DFT results

Calculations on monoclinic Ca2LaO6Pt (space group #14) with r²SCAN yield a calculated whole band gap of the insulating spin of 2.80 eV.
With r2SCAN+rVV10, we obtain for orthorhombic Bi2La5Pd (space group #62) a net magnetic moment of 0.15 μB per atom.
Calculations on La3AuC (space group P21/m) with r²SCAN yield a colour CIELAB (L*) of 75, a colour CIELAB (a*) of -5, a colour CIELAB (b*) of 3 and a colour CIELAB (C*) of 6.
Calculations on CePd2Sn3 (space group Pbcm) with r²SCAN yield a nearest neighbours (Pd–Sn) of 2.63 Å and a nearest neighbours (Ce–Pd) of 3.33 Å.
With r²SCAN, we obtain for tetragonal FeNi8 (space group #139) a net magnetic moment of 0.96 μB per atom.
Calculations on MnAl2I4Br4 (space group C2/m) with r2SCAN+U+rVV10 yield an energy above hull of 9 meV/atom, a density of 4.06 g/cm³ and a formation energy with spin-orbit coupling of -0.994 eV/atom.
Calculations on Ba2Ag(BO3)2 (space group C2/m) with r²SCAN yield an electron mass (along b) of 0.34 m_e.
Calculations on Ce3ZnS6 (space group Cmc21) with r²SCAN yield a mean Bader basin volume (Ce) of 19.6 Å³, a mean Bader basin volume (Zn) of 13.8 Å³ and a mean Bader basin volume (S) of 28.6 Å³.